Computed values

| formula | space group | theory | result |
|---|---|---|---|
| Sc2Pt4InAl | P-3m1 | r2SCAN | imaginary part of the interband dielectric function at 3 eV 13; imaginary part of the interband dielectric function at 5 eV 6.8 |
| AgScGe | P-6m2, No. 187 | r2SCAN | imaginary part of the interband dielectric function at 0.5 eV 2.6; imaginary part of the interband dielectric function at 0.75 eV 17; imaginary part of the interband dielectric function at 1 eV 30; imaginary part of the interband dielectric function at 1.25 eV 26; imaginary part of the interband dielectric function at 1.5 eV 29; imaginary part of the interband dielectric function at 2 eV 16 |
| AgNa4 | I41/a, No. 88 | r2SCAN | imaginary part of the interband dielectric function at 0.5 eV 64; imaginary part of the interband dielectric function at 0.75 eV 50; imaginary part of the interband dielectric function at 1 eV 21; imaginary part of the interband dielectric function at 1.25 eV 9.8; imaginary part of the interband dielectric function at 1.5 eV 5.0; imaginary part of the interband dielectric function at 2 eV 1.9 |
| LaHfCuAs3 | P21/m | r2SCAN | imaginary part of the interband dielectric function at 3 eV 11; imaginary part of the interband dielectric function at 5 eV 9.2 |